Computed values

According to LAK on r²SCAN geometries, an O atom (bonded to 3 Ga at 1.84 to 1.92 Å) in amorphous gallium zinc oxide with an atomic Ga:Zn ratio of 5:1 (defect-free, quenched sample 1) (remark: such values missed their lab check; a learned potential made the glass) has a C_Q(¹⁷O) of 4.58 MHz.
According to HSE06 on r²SCAN geometries, an O atom (bonded to 1 In, 1 Ga and 2 Zn; 3.00 Å from the defect) at an O vacancy holding one H (charge +1; as H on metal; the missing O was bonded to 1 In and 3 Zn; nearest metals Zn at 1.7 Å, Zn at 1.9 Å, In at 2.2 Å, Zn at 2.5 Å and Ga at 3.6 Å) in amorphous In-Ga-Zn-O (In:Ga:Zn = 1:1:4) (remark: such values missed their lab check; a learned potential made the glass) has a C_Q(¹⁷O) of 2.90 MHz.
According to HSE06 on r²SCAN geometries, an O atom (bonded to 2 In, 1 Ga and 1 Zn; 3.32 Å from the defect) at an O vacancy holding one H (charge -1; as H on metal; the missing O was bonded to 1 In, 1 Ga and 1 Zn; nearest metals In at 1.5 Å, Ga at 1.6 Å, Ga at 2.6 Å, Ga at 3.5 Å and Ga at 3.6 Å) in amorphous InGaZnO4 (remark: such values missed their lab check; a learned potential made the glass; the structure isn't a minimum in HSE06; metals trap two of the electrons, and in HSE06 such forms are almost never as stable as charge +1) has a C_Q(¹⁷O) of 1.39 MHz.
According to DFT-r2SCAN, an O atom (bonded to 1 In, 1 Ga and 1 Zn; to 2 In, 1 Ga and 1 Zn without the defect; 1.97 Å from the defect) at an O vacancy (charge +2; the missing O was bonded to 1 Ga and 3 Zn; nearest metals Ga at 1.8 Å, Zn at 2.0 Å, Zn at 2.2 Å, Zn at 2.7 Å and In at 3.6 Å) in amorphous In-Ga-Zn-O (In:Ga:Zn = 2:1:2) (remark: such values missed their lab check; a learned potential made the glass) has a C_Q(¹⁷O) of 4.39 MHz and an asymmetry parameter of the nuclear quadrupole interaction of 0.46.
According to DFT-r2SCAN, an O atom (of a hydroxyl; neighbours Zn at 2.10 Å (which has 4 O), In at 2.21 Å (5 O), In at 2.28 Å (5 O); H at 1.007 Å; 1.01 Å from the defect) at interstitial H (charge +1; as a hydroxyl; nearest metals Ga at 2.5 Å, Zn at 2.6 Å, In at 2.7 Å, Zn at 2.8 Å and In at 3.0 Å) in amorphous In-Ga-Zn-O (In:Ga:Zn = 2:1:1) (remark: such values missed their lab check; a learned potential made the glass; includes a lasting rearrangement of the glass; the sign means little, as η is near 1) has a C_Q(¹⁷O) of 3.97 MHz and an asymmetry parameter of the nuclear quadrupole interaction of 0.80.
According to HSE06 on r²SCAN geometries, an O atom (bonded to 1 In, 2 Ga and 1 Zn; to 2 Ga and 1 Zn without the defect; 3.25 Å from the defect) at an O vacancy holding two H (charge 0; as two H on metals; the missing O was bonded to 2 In, 1 Ga and 1 Zn; nearest metals In at 1.6 Å, Ga at 1.8 Å, Zn at 2.7 Å, In at 3.3 Å and Ga at 3.8 Å) in amorphous In-Ga-Zn-O (In:Ga:Zn = 1:3:2) (remark: such values missed their lab check; a learned potential made the glass; the structure isn't a minimum in HSE06; includes a lasting rearrangement of the glass) has a C_Q(¹⁷O) of 3.25 MHz.
According to DFT-r2SCAN, an O atom (bonded to 3 In and 1 Zn at 2.06 to 2.34 Å) in amorphous In-Ga-Zn-O (In:Ga:Zn = 4:1:1) (defect-free, quenched sample 3) (remark: such values missed their lab check; a learned potential made the glass; the sign means little, as η is near 1) has a C_Q(¹⁷O) of -2.01 MHz and an asymmetry parameter of the nuclear quadrupole interaction of 0.98.
According to LAK on r²SCAN geometries, an O atom (bonded to 2 In and 2 Zn; 3.06 Å from the defect) at interstitial H (charge -1; as a hydroxyl; nearest metals Zn at 2.4 Å, Zn at 2.5 Å, In at 2.6 Å, In at 2.6 Å and In at 2.7 Å) in amorphous In-Ga-Zn-O (In:Ga:Zn = 2:1:3) (remark: such values missed their lab check; a learned potential made the glass; metals trap two of the electrons, and in HSE06 such forms are almost never as stable as charge +1; includes a lasting rearrangement of the glass) has a C_Q(¹⁷O) of -0.72 MHz.
At the DFT-r2SCAN level, an O atom (bonded to 4 In; 2.57 Å from the defect) at interstitial H (charge -1; as a hydroxyl; nearest metals In at 2.3 Å, Zn at 2.3 Å, In at 2.4 Å, In at 2.5 Å and In at 2.9 Å) in amorphous indium zinc oxide with an atomic In:Zn ratio of 2:1 (remark: such values missed their lab check; a learned potential made the glass; it may ionize in a larger cell; metals trap two of the electrons, and in HSE06 such forms are almost never as stable as charge +1; includes a lasting rearrangement of the glass) shows a C_Q(¹⁷O) of 2.06 MHz and an asymmetry parameter of the nuclear quadrupole interaction of 0.73.
At the LAK on r²SCAN geometries level, an O atom (bonded to 1 In and 3 Zn at 1.90 to 2.09 Å) in amorphous indium zinc oxide with an atomic In:Zn ratio of 1:1 (defect-free, quenched sample 2) (remark: such values missed their lab check; a learned potential made the glass) shows a C_Q(¹⁷O) of -1.98 MHz.
According to LAK on r²SCAN geometries, an O atom (bonded to 2 In and 2 Zn; 3.66 Å from the defect) at interstitial H (charge +1; as a hydroxyl; nearest metals Zn at 2.4 Å, In at 2.7 Å, Ga at 2.8 Å, In at 2.8 Å and Zn at 3.0 Å) in amorphous In-Ga-Zn-O (In:Ga:Zn = 5:1:3) (remark: such values missed their lab check; a learned potential made the glass) has a C_Q(¹⁷O) of 3.64 MHz.
According to DFT-r2SCAN, an O atom (bonded to 4 In at 2.09 to 2.32 Å) in amorphous indium gallium oxide with an atomic In:Ga ratio of 3:1 (defect-free, quenched sample 4) (remark: such values missed their lab check; a learned potential made the glass) has a C_Q(¹⁷O) of 3.40 MHz and an asymmetry parameter of the nuclear quadrupole interaction of 0.36.
At the r²SCAN with semicore states level, an O atom (bonded to 3 In at 2.09 to 2.15 Å) (the lower in coupling of 2 such) in amorphous In-Ga-Zn-O (In:Ga:Zn = 4:2:3) (defect-free, quenched sample 3) (remark: such values missed their lab check; a learned potential made the glass) shows a C_Q(¹⁷O) of 5.39 MHz.
According to LAK on r²SCAN geometries, an O atom (bonded to 1 In and 2 Zn; 2.78 Å from the defect) at an O vacancy (charge 0; the missing O was bonded to 1 Ga and 3 Zn; nearest metals Zn at 1.5 Å, Zn at 1.6 Å, Zn at 1.6 Å, Ga at 2.7 Å and In at 3.5 Å) in amorphous In-Ga-Zn-O (In:Ga:Zn = 1:2:1) (remark: such values missed their lab check; a learned potential made the glass) has a C_Q(¹⁷O) of 4.59 MHz.
At the DFT-r2SCAN level, an O atom (bonded to 4 In at 2.12 to 2.30 Å) in In2O3 (amorphous) (defect-free, quenched sample 1) (remark: such values missed their lab check; a learned potential made the glass) shows a C_Q(¹⁷O) of 2.09 MHz and an asymmetry parameter of the nuclear quadrupole interaction of 0.41.
At the DFT-r2SCAN level, an O atom (bonded to 3 In; 3.93 Å from the defect) at interstitial H (charge -1; as H on metal; nearest metals In at 1.9 Å, In at 2.2 Å, In at 2.5 Å, In at 3.4 Å and In at 3.6 Å) in amorphous In-Ga-Zn-O (In:Ga:Zn = 10:1:1) (remark: such values missed their lab check; a learned potential made the glass; usually not the lowest form at this charge; includes a lasting rearrangement of the glass) shows a C_Q(¹⁷O) of 3.98 MHz and an asymmetry parameter of the nuclear quadrupole interaction of 0.21.